With PET-OMat-S (machine-learned potential), we obtain for As2 B4 Bi1 Sb1 (space group P4̄2m, #111) a mixing enthalpy with respect to P4̄m2 B₂AsSb and P4̄m2 B₂AsBi of 2.310 meV per atom.